First-principles data

| Formula | System | Method | Remark | Zinc-67 isotropic hyperfine constant [MHz] | Zinc-67 principal hyperfine parameter A of smallest magnitude [MHz] | Intermediate-magnitude ⁶⁷Zn A-tensor principal component [MHz] | ⁶⁷Zn hyperfine tensor eigenvalue of greatest magnitude [MHz] |
|---|---|---|---|---|---|---|---|
| amorphous InGaZnO4 (a-InGaZnO4) | Zn atom (neighbours O at 1.91, 1.95, 2.01 and 2.12 Å; nearest metal Ga at 3.06 Å; 6.27 Å from the defect) at an O vacancy (charge +1; the missing O was bonded to 2 Ga and 1 Zn; nearest metals Ga at 1.1 Å, Zn at 2.1 Å, Ga at 2.8 Å, Ga at 3.0 Å and Ga at 3.2 Å) | r²SCAN | not checked against measurements; a learned potential made the glass; the isotropic part lacks core polarization; this form is never the stable one in HSE06 | 8.3 | 7.7 | 7.9 | 9.2 |